Computed values

HfZr₃CN₃ (space group P4mm, tetragonal) by hybrid DFT (HSE06) -> D(E) averaged from about 0.4 eV below to about 0.4 eV above E_F 0.249 states/eV per atom
Mg₆Cd₉Bi₂Se₁₃ (space group Cm, monoclinic), well-separated dopants by DFT-PBEsol -> calculated largest spacing between adjacent energy levels near the Fermi level 0.251 eV, calculated HOMO-LUMO energy gap ΔE_HL 0.251 eV
Sc₂Ru₃Ni (space group R3̄m, rhombohedral), hafnium substituting for scandium (HfSc), sublattice concentration 1/8 by DFT (r2SCAN) -> lattice parameter a 5.091 Å, unit cell dimension c 12.40 Å, ⟨d_NN⟩ (dopant site, 16-fold coordination) 3.007 Å, volume change per atom -0.012 %
IrTe₅, (010) surface slab, ~8 Å thick, outermost Te replaced by Se by DFT (LDA) -> E_vac − E_F 5.23 eV
Hf3TaRh2 (space group P4/mmm), (110) surface, 6.9 Å film by DFT-PBEsol -> D(E) averaged from about 0.2 eV below to about 0.2 eV above E_F 1.014 states/eV per atom
NbRhAu (space group I4mm), (110) surface, 4.7 Å film by HISS -> calculated energy band gap 0.00 eV
Bi4AlGa3O12 (space group P2) by DFT (r2SCAN) -> Ga–neighbour distance averaged over the 4 closest atoms 1.862 Å, Al–neighbour distance averaged over the 4 closest atoms 1.786 Å
Hf3FeRh2 (space group P4/mmm), (110) surface, 8.8 Å film by DFT-PBEsol -> mean nearest-neighbor separation 2.626 Å, film thickness (nucleus to nucleus) 6.996 Å, min. internuclear distance 2.461 Å
In2MnZr2Se6 (space group C2/m) by DFT (r2SCAN) -> lattice parameter a 6.684 Å, b-axis lattice constant 11.59 Å, unit cell dimension c 7.970 Å, density ρ 5.266 g/cm³, mean nearest-neighbor separation 2.787 Å, β (conventional cell) 106.1 degrees
Na2ThF6 (space group P321), (10-10) surface, 10.4 Å film by OFR2 -> E_vac − E_CBM 1.18 eV
Hf₃Zr₂TiN₆ (space group P3̄m1, trigonal) by DFT (r2SCAN) -> D(E) averaged from about 0.4 eV below to about 0.4 eV above E_F 0.317 states/eV per atom
TaV₃Pt₄ (space group Fmm2, orthorhombic) by RPA@r2SCAN -> formation energy -0.64 eV per atom